Simulation summary

Au6CuIn3 (R-3), Pd substituting for Au (next to 5 Au, 1 Cu and 5 In), 1 in 24 / r2SCAN / DOS within ~0.4 eV of EF 0.302 states/eV per atom
Mg2RhAl4Ge2 (C2/m), Zn substituting for Al, 1 in 16 / HSE12s / DOS within ~0.4 eV of EF 0.153 states/eV per atom
D019 Mn3Ga (P63/mmc), Co substituting for Ga, 1 in 6 / AM05 (remark: not the ground state) / DOS within ~0.4 eV of EF 1.151 states/eV per atom / near-EF spin polarization -23.38 % / total magnetization of the cell 61.27 μB / largest local spin magnetic moment μ_spin 3.283 μB
L12 Pt3In (Pm-3m) / rVV10 / DOS within ~0.4 eV of EF 0.745 states/eV per atom
hexagonal AlGaSc (P-6m2), W atom occupying a Sc lattice site (W_Sc), 1 in 12 / LDA / DOS within ~0.4 eV of EF 0.385 states/eV per atom
orthorhombic Ru6WTi3Ta2 (Immm) / r2SCAN+rVV10+SOC / DOS within ~0.4 eV of EF 0.637 states/eV per atom
monoclinic BaCa2La3Ge3Sn3 (C2) / vdW-DF3-opt2 / DOS within ~0.4 eV of EF 0.673 states/eV per atom
triclinic Al3Cu2Ir2Ru3 (P-1), neutral Ru vacancy (V_Ru) (8-fold site), 30-atom cell / r2SCAN / DOS within ~0.4 eV of EF 0.806 states/eV per atom
monoclinic Zr2Hf5C3N4 (Cm), O atom occupying a N lattice site (O_N) (site 3 of 4), 1 in 12 / TM / DOS within ~0.4 eV of EF 0.247 states/eV per atom
tetragonal MoW2Nb3 (P4mm) / PBEsol / DOS within ~0.4 eV of EF 0.655 states/eV per atom
monoclinic Y6Sb5Se (C2/m), Si atom occupying a Sb lattice site (Si_Sb) (site 2 of 3), 1 in 15 / LDA / DOS within ~0.4 eV of EF 0.196 states/eV per atom
NbW (P4/nmm), neutral W vacancy, 32-atom cell / PBEsol / DOS within ~0.4 eV of EF 0.724 states/eV per atom
hexagonal Rh3Ir3Mo2 (P-6m2), neutral Mo-on-Ir antisite defect (Mo_Ir), 24-atom cell / PBEsol / DOS within ~0.4 eV of EF 0.678 states/eV per atom
tetragonal Al4NiLa2Ge2 (I4/mmm), Sr atom occupying a La lattice site (Sr_La), 1 in 8 / WC / DOS within ~0.4 eV of EF 0.448 states/eV per atom
Ga4Al4N5As3 (Cm), neutral Ga vacancy (next to 2 N), 32-atom cell / r2SCAN / DOS within ~0.4 eV of EF 0.148 states/eV per atom
La6PSb5 (C2/m) / HSE06 / DOS within ~0.4 eV of EF 0.095 states/eV per atom